First-principles data

hexagonal In15Bi intermetallic (P-6m2, #187); DFT-r2SCAN; colour CIELAB (L*): 96; colour CIELAB (a*): 0.00; colour CIELAB (b*): 0.00; colour CIELAB (C*): 0.00
YCoSn2 (Immm); DFT-r2SCAN; colour CIELAB (L*): 74; colour CIELAB (a*): 0.00; colour CIELAB (b*): 1; colour CIELAB (C*): 1
monoclinic KTlTe5 (potassium thallium telluride) (Cm, #8); r2SCAN+rVV10; colour CIELAB (L*): 75; colour CIELAB (a*): -1; colour CIELAB (b*): -1; colour CIELAB (C*): 1
tetragonal Ag2ZnSnTe4 (silver zinc tin telluride) (I-42m, #121); r2SCAN+rVV10; colour CIELAB (L*): 60; colour CIELAB (a*): 2; colour CIELAB (b*): -6; colour CIELAB (C*): 6